DFT results

1. Sr$_2$IrCdIn (space group Cm): optB88-vdW (remark: doubtful: it includes the strain energy of another functional's geometry) energy of mixing from Sr2IrCd2 and Sr2IrIn2 in the C2/m structure 6.481 meV/atom